First-principles data

compound; symmetry; case; method; remark; result
Cd₆SSe₂Te₃; P3m1; -; GLLB-SC; -; harmonic average of the effective mass of holes over crystal directions 0.212 m0
P₂Se₅; Fdd2; -; BLYP; doubtful: it includes the strain energy of another functional's geometry; E_form 0.17 eV/atom
FeCoAgPb; F-43m; -; DFT (PBE); -; "mean Fermi velocity ⟨vF⟩ 2.965 10⁵ m/s; maximum local spin moment 2.942 μ_B"
MnBiSbTe₄; -; 2D form; SCAN; -; IP 4.80 eV
K₂Te; Fm-3m; -; PBEsol0; -; calculated minimum direct energy gap 3.524 eV
Ge₇C; P3m1; -; PET-OMat-S (machine-learned potential); without LO-TO splitting; top zone-centre optical mode 574 cm^-1
AuTeI; P2₁/c; -; rev-vdW-DF2; -; E_form -0.27 eV/atom
TiPdNi₂Si₄; Pm; -; PET-OMat-S (machine-learned potential); -; mean atomic volume 13.9 A^3/atom